First-principles data

r2SCAN+rVV10 shifted to the HSE06 gap predicts that DySbI6 (space group C2) has a refractive index at 589 nm normal to the ab plane of 2.57, a nb(589 nm) of 2.68 and a refractive index along the a axis at 589 nm of 2.68.

r2SCAN predicts that In₂O₇Te₂ (space group C2/c) has an energy above the convex hull of 96 meV atom⁻¹, a cohesive energy (E_coh) of 4.02 eV atom⁻¹, a mass per unit volume of 5.70 g/cm^3 and an E_form (SOC) of -1.349 eV atom⁻¹.